{"formula": "Y₇CoCl₁₂", "sg": "R3̄, no. 148", "xc": "r2SCAN+rVV10", "effective mass of electrons in the (001) plane [m_e]": 10, "electron effective mass along c [m_e]": 3.1}
{"formula": "Na₃Y₂NpSe₆", "sg": "C2/m, no. 12", "xc": "r2SCAN+rVV10", "b-axis electron effective mass [m_e]": 0.46, "m_e* at 2° from a [m_e]": 0.47, "m_e* at 2° from the ab-plane normal [m_e]": 0.70}
{"formula": "ordered SrTe₀.₂₅S₀.₇₅", "sg": "R3̄m, no. 166", "xc": "r2SCAN+rVV10", "effective mass of electrons in the (001) plane [m_e]": 0.40, "electron effective mass along c [m_e]": 0.42}
{"formula": "C₃H₇N₃O₅", "sg": "C2/c, no. 15", "xc": "r2SCAN+rVV10", "b-axis electron effective mass [m_e]": 2.0, "m_e* (8° from [001]) [m_e]": 7.5, "effective electron mass at 8° to the a* axis [m_e]": 31}
{"formula": "Al2O3", "sg": "Pm", "xc": "DFT-r2SCAN", "b-axis electron effective mass [m_e]": 0.43, "electron m* at 7° relative to [101̄] [m_e]": 0.45, "electron m* at 10° relative to [101] [m_e]": 0.48}
{"formula": "UNp2O6", "sg": "Immm", "xc": "DFT-r2SCAN", "electron effective mass along c [m_e]": 5.1, "b-axis electron effective mass [m_e]": 5.6, "electron m* (∥ a) [m_e]": 10}
{"formula": "Rb₂NaHfOF₅", "sg": "I4mm, no. 107", "xc": "DFT-r2SCAN", "effective mass of electrons in the (001) plane [m_e]": 0.53, "electron effective mass along c [m_e]": 0.49}
{"formula": "cobalt phosphosulfide", "sg": "Pmn2₁, no. 31", "xc": "DFT-r2SCAN", "electron effective mass along c [m_e]": 0.75, "b-axis electron effective mass [m_e]": 0.77, "electron m* (∥ a) [m_e]": 0.96}
{"formula": "AgWAsO₆", "sg": "P3̄1c, no. 163", "xc": "DFT-r2SCAN", "effective mass of electrons in the (001) plane [m_e]": 0.47, "electron effective mass along c [m_e]": 4.1}
{"formula": "Sr₂BiCoO₆", "sg": "I4/m, no. 87", "xc": "r2SCAN+U", "effective mass of electrons in the (001) plane [m_e]": 0.64, "electron effective mass along c [m_e]": 0.39}
{"formula": "Ba₂DyUO₆", "sg": "I4/m, no. 87", "xc": "r2SCAN+U", "effective mass of electrons in the (001) plane [m_e]": 3.6, "electron effective mass along c [m_e]": 2.8}
{"formula": "FrCoTiOF₅", "sg": "Imma, no. 74", "xc": "r2SCAN+U", "electron m* (∥ a) [m_e]": 0.68, "electron effective mass along c [m_e]": 44}
{"formula": "LiY₃Si₂O₈F₂", "sg": "C2/c, no. 15", "xc": "DFT-r2SCAN", "b-axis electron effective mass [m_e]": 1.0, "m_e* at 15° from the ab-plane normal [m_e]": 1.1, "m_e* at 15° from a [m_e]": 1.1}
{"formula": "C₂₀H₃₆Cl₂CuN₁₂O₈", "sg": "P1̄, no. 2", "xc": "r2SCAN+rVV10", "electron m* (∥ a) [m_e]": 9.7}
{"formula": "lithium orthoniobate", "sg": "C2/m, no. 12", "xc": "DFT-r2SCAN", "b-axis electron effective mass [m_e]": 0.57, "m_e* at 5° from a [m_e]": 2.1, "m_e* at 5° from the ab-plane normal [m_e]": 25}
{"formula": "K₃Ca₂NbO₆", "sg": "C2/m, no. 12", "xc": "DFT-r2SCAN", "electron m* at 7° relative to [101] [m_e]": 0.99, "b-axis electron effective mass [m_e]": 1.3, "effective mass of electrons in the [101̄] direction [m_e]": 1.7}
{"formula": "Cs₃AgMg₂Cl₈", "sg": "P3̄m1, no. 164", "xc": "r2SCAN+rVV10", "effective mass of electrons in the (001) plane [m_e]": 0.47, "electron effective mass along c [m_e]": 0.56}
{"formula": "SrSiP₂", "sg": "I4̄2d, no. 122", "xc": "DFT-r2SCAN", "effective mass of electrons in the (001) plane [m_e]": 0.56, "electron effective mass along c [m_e]": 0.70}
{"formula": "RbGeH", "sg": "P2₁/m, no. 11", "xc": "r2SCAN+rVV10", "b-axis electron effective mass [m_e]": 0.088, "m_e* at 13° from the ab-plane normal [m_e]": 0.28, "m_e* at 13° from a [m_e]": 1.4}
{"formula": "Na₄V₂O₇", "sg": "C2/m, no. 12", "xc": "DFT-r2SCAN", "b-axis electron effective mass [m_e]": 3.1, "effective electron mass at 9° to the a* axis [m_e]": 6.5, "m_e* (9° from [001]) [m_e]": 22}
{"formula": "C₉H₁₂N₆OS", "sg": "P1̄, no. 2", "xc": "r2SCAN+rVV10", "m_e* at 15° from a [m_e]": 1.3, "electron effective mass at 13° from the b axis [m_e]": 4.6, "m_e* at 6° from the ab-plane normal [m_e]": 11}
{"formula": "Rb3Rh2H9", "sg": "P63/mmc", "xc": "DFT-r2SCAN", "effective mass of electrons in the (001) plane [m_e]": 1.6, "electron effective mass along c [m_e]": 0.76}
{"formula": "Na₂Y₂B₂TeO₁₀", "sg": "P2₁/c, no. 14", "xc": "DFT-r2SCAN", "m_e* at 3° from the ab-plane normal [m_e]": 0.61, "b-axis electron effective mass [m_e]": 0.71, "m_e* at 3° from a [m_e]": 0.99}
{"formula": "Na₃PuO₄", "sg": "Cmmm, no. 65", "xc": "DFT-r2SCAN", "b-axis electron effective mass [m_e]": 7.5, "electron m* (∥ a) [m_e]": 18}
{"formula": "Zn₂MnTe₃", "sg": "P3m1, no. 156", "xc": "r2SCAN+rVV10", "effective mass of electrons in the (001) plane [m_e]": 1.1, "electron effective mass along c [m_e]": 2.6}
{"formula": "RbYZnCl₆", "sg": "P3̄1c, no. 163", "xc": "r2SCAN+rVV10", "effective mass of electrons in the (001) plane [m_e]": 1.1}
{"formula": "CsCuNpS₃", "sg": "Cmcm, no. 63", "xc": "r2SCAN+rVV10", "electron effective mass along c [m_e]": 2.5, "electron m* (∥ a) [m_e]": 2.5, "b-axis electron effective mass [m_e]": 15}
{"formula": "K4NdEr3Se8", "sg": "R-3m", "xc": "r2SCAN+rVV10", "effective mass of electrons in the (001) plane [m_e]": 0.50, "electron effective mass along c [m_e]": 0.78}
{"formula": "Cs₃Y₃ZrSe₈", "sg": "R3̄m, no. 166", "xc": "r2SCAN+rVV10", "effective mass of electrons in the (001) plane [m_e]": 0.58, "electron effective mass along c [m_e]": 1.1}
{"formula": "RaMn₂P₂", "sg": "I4/mmm, no. 139", "xc": "DFT-r2SCAN", "effective mass of electrons in the (001) plane [m_e]": 0.33, "electron effective mass along c [m_e]": 0.87}
{"formula": "CsNd₂Ag₃Te₅", "sg": "Cmcm, no. 63", "xc": "r2SCAN+rVV10", "electron m* (∥ a) [m_e]": 0.24, "electron effective mass along c [m_e]": 1.2, "b-axis electron effective mass [m_e]": 1.3}
{"formula": "InPuO₄(OH)₂", "sg": "P1̄, no. 2", "xc": "DFT-r2SCAN", "electron m* at 9° relative to [11̄0] [m_e]": 5.8, "electron m* at 13° relative to [111̄] [m_e]": 11, "m_e* (3° from [001]) [m_e]": 12}